Simulation summary

DFT-PBEsol run on TiGeN2O (space group Cc) finished: mh* (harmonic average over directions) = 1.826 m_e, Voigt–Reuss–Hill shear modulus = 38.03 GPa, aggregate Young's modulus Y (VRH) = 98.90 GPa, Voigt-Reuss-Hill Poisson ratio ν_VRH = 0.300, aggregate compressional wave velocity VP = 6.130 km s⁻¹
DFT-r2SCAN run on Al3As2P (space group Cmc2_1) finished: mh* (harmonic average over directions) = 0.385 m_e
DFT-r2SCAN run on AgCsS3 (space group C2/c) finished: mh* (harmonic average over directions) = 1.848 m_e
r2SCAN+D3(BJ) run on SiGeSb2Se6 (space group R3) finished: mh* (harmonic average over directions) = 0.572 m_e, Voigt–Reuss–Hill shear modulus = 15.34 GPa, aggregate Young's modulus Y (VRH) = 39.04 GPa, excess enthalpy over a mechanical mixture of R-3 SiSbSe3 and R-3 GeSbSe3 = -1.647 meV atom⁻¹, Voigt-Reuss-Hill Poisson ratio ν_VRH = 0.273
mBJ run on ordered Ba0.5Ca0.5MoO4 (space group I-4) (remark: doubtful) finished: mh* (harmonic average over directions) = 3.131 m_e
r2SCAN+D3(BJ) run on CaF12Sb2 (space group C2), sheet, 1L nanosheet (remark: doubtful) finished: mh* (harmonic average over directions) = 5.545 m_e
DFT-PBEsol run on Ca2ClCs2F3H2 (space group Fmmm) finished: mh* (harmonic average over directions) = 0.886 m_e, Voigt–Reuss–Hill shear modulus = 22.68 GPa, aggregate Young's modulus Y (VRH) = 56.37 GPa, maximum phonon frequency at Γ (simulation cell) = 1006 cm⁻¹, Voigt-Reuss-Hill Poisson ratio ν_VRH = 0.242, aggregate compressional wave velocity VP = 4.335 km s⁻¹
DFT-PBEsol run on ordered Zn0.75Cd0.25S0.25Se0.5Te0.25 (space group Pm) finished: mh* (harmonic average over directions) = 0.184 m_e, Voigt–Reuss–Hill shear modulus = 23.62 GPa, aggregate Young's modulus Y (VRH) = 62.49 GPa, maximum phonon frequency at Γ (simulation cell) = 273.9 cm⁻¹, excess enthalpy over a mechanical mixture of Amm2 Cd4SSe2Te and Amm2 Zn4SSe2Te = 16.49 meV atom⁻¹, Voigt-Reuss-Hill Poisson ratio ν_VRH = 0.323
rSCAN run on ordered Ba0.25Sr0.5Ca0.25O (space group P4/mmm) finished: mh* (harmonic average over directions) = 0.848 m_e
LAK run on BiSbSe2Te (space group P21/m) (remark: doubtful) finished: mh* (harmonic average over directions) = 0.537 m_e
DFT-r2SCAN run on CuO14S2ScTe2Y (space group P1) (remark: doubtful) finished: mh* (harmonic average over directions) = 7.527 m_e
GFN1-xTB (tight binding) run on ordered W0.4Mo0.6S1.2Se0.8 (space group Cm) finished: mh* (harmonic average over directions) = 0.929 m_e
r2SCAN+D3(BJ) run on AsSe2 (space group C2), sheet, 1L nanosheet finished: mh* (harmonic average over directions) = 0.430 m_e
r2SCAN+D3(BJ) run on LuInI6 (space group C2), sheet, 1 layer finished: mh* (harmonic average over directions) = 0.640 m_e
DFT-PBEsol run on CsF6LaSn (space group P321) (remark: doubtful) finished: mh* (harmonic average over directions) = 2.785 m_e
OFR2 run on As2Cs2Ga2O (space group C2/m) (remark: doubtful) finished: mh* (harmonic average over directions) = 0.503 m_e
mTASK run on As2H3K3Na3P (space group R3) finished: mh* (harmonic average over directions) = 1.314 m_e
r2SCAN-L run on MgSSe2Zn2 (space group I-4m2) finished: mh* (harmonic average over directions) = 0.415 m_e
vdW-DF-cx run on AsIn2S6SbSe2 (space group P1) finished: mh* (harmonic average over directions) = 1.063 m_e
HLE17 run on S4SnZr (space group Pmn2_1), sheet, 1L nanosheet finished: mh* (harmonic average over directions) = 0.421 m_e
mBEEF run on ordered Sr0.5Ca0.5Se0.5S1.5 (space group Aem2) finished: mh* (harmonic average over directions) = 0.536 m_e, excess enthalpy over a mechanical mixture of P4/nbm SrCaSe4 and P4/nbm SrCaS4 = 11.58 meV atom⁻¹
DFT-r2SCAN run on calcium orthovanadate (space group C2/m) finished: mh* (harmonic average over directions) = 2.352 m_e
vdW-DF2 run on LaOS (space group Cmce) (remark: doubtful) finished: mh* (harmonic average over directions) = 0.733 m_e
r2SCAN+rVV10 run on AlCrSe3 (space group Cmc2_1) finished: mh* (harmonic average over directions) = 0.704 m_e, largest local magnetic moment (spin contribution) = 3.151 μB